HfSnS3 (space group P21/m) by HSE06+D3 => magnetic moment 0.00 μB per atom
Na5PS4Br2 (space group Amm2), S vacancy by the study of a defect in DD-RSH-CAM (in r2SCAN+rVV10's lattice) => defect's deepest level by DD-RSH-CAM, from the nearer band edge 1.84 eV, anion vacancy's donor level below the conduction-band bottom, by DD-RSH-CAM 3.75 eV
ZnAl2As2Te (space group #36) by DFT-r2SCAN => formation energy -0.56 eV per atom
CaGeSi (space group R-3m) by DFT-HSE06 => theoretical band gap 0.00 eV
Mg5Mn2O8 (space group Immm) by DFT-HSE06 (remark: the magnetic order is undecided) => magnetic moment 0.00 μB per atom
RbGdTiO4 (space group #113) by DFT-r2SCAN => formation energy -3.22 eV per atom
Cd2TeS (space group #26) by DFT-r2SCAN => density 5.32 g/cm³, energy above competing phases 41 meV/atom, cohesive energy 2.49 eV/atom
ScCu4In (space group #216), (111) slab by PET-MAD => adsorption energy of whole CH4 by a learned potential, which relaxed the structures -0.10 eV
Cu7Sn6Bi3 (space group #166) by DFT-r2SCAN => density 8.90 g/cm³, energy above competing phases 65 meV/atom, cohesive energy 3.29 eV/atom, states at Fermi level 0.38 per eV per atom
KCaReO5 (space group #129) by DFT-r2SCAN => formation energy -2.35 eV per atom
MnHfMoO7 (space group P-3) by r2SCAN+U+rVV10 (remark: the magnetic order is undecided) => largest atomic moment 2.63 μB, magnetisation 0.28 T, lead of parallel spins over the best other order 0.0 meV per magnetic atom
Mg2PdO4 (space group #91) by r2SCAN+rVV10 => formation energy -2.00 eV per atom